First-principles data

Compound & Case & Theory & Remark & Result \\
\hline
adsorbed AlCl on hydroxylated alpha-Al$_{2}$O$_{3}$(0001), 15.3 bridging OH/nm² & coverage 0.73 per nm², intact & r²SCAN+rVV10 & partly dissociated, with a bond stretched by over 18% & surface distortion energy 0.99 eV; adsorbate strain energy (distortion/interaction analysis) 0.58 eV; interaction energy (E$_{int}$) of the distorted fragments, adsorbate and surface -2.80 eV; nonlocal vdW term of the adsorption energy -0.26 eV; adsorption-induced change in zero-point energy 0.03 eV; highest harmonic vibrational frequency of the adsorbate 273 1/cm \\
RuCp2 adsorbed on hydroxylated wurtzite ZnO(10-10), with 3.0 terminal OH, 3.0 bridging OH and 3.0 H2O per nm² & coverage 0.75 per nm², intact & r²SCAN+rVV10 & - & surface distortion energy 0.05 eV; adsorbate strain energy (distortion/interaction analysis) 0.02 eV; interaction energy (E$_{int}$) of the distorted fragments, adsorbate and surface -0.81 eV; nonlocal vdW term of the adsorption energy -0.47 eV \\
SiMe4 adsorbed on Si(111), with one H on each top Si atom & coverage 0.87 per nm², intact & r²SCAN+rVV10 & - & surface distortion energy 0.00 eV; adsorbate strain energy (distortion/interaction analysis) 0.00 eV; interaction energy (E$_{int}$) of the distorted fragments, adsorbate and surface -0.26 eV; nonlocal vdW term of the adsorption energy -0.23 eV \\
β-Si$_{3}$N$_{4}$(0001) surface bearing 6.0 NH$_{2}$ and 6.0 NH per nm², with adsorbed ClF$_{3}$ & coverage 0.67 per nm², intact & r²SCAN+rVV10 & at best metastable, as a reacted form is lower in r2SCAN+rVV10 & surface distortion energy 0.48 eV; adsorbate strain energy (distortion/interaction analysis) 0.57 eV; interaction energy (E$_{int}$) of the distorted fragments, adsorbate and surface -2.39 eV; nonlocal vdW term of the adsorption energy -0.22 eV; adsorption-induced change in zero-point energy 0.00 eV; highest harmonic vibrational frequency of the adsorbate 607 1/cm \\